Simulation summary

| Crystal | Symmetry | System | Method | Surface energy [J m-2] |
|---|---|---|---|---|
| Br<sub>6</sub>GeScTl | P312 | (11-20)-oriented surface, 10.5 Å film | DFT (PBEsol) | 0.2 |
| cesium dibromoiodate(I) | R-3m | (10-10)-oriented surface, 7.4 Å film | hybrid DFT (HSE06) | 0.1 |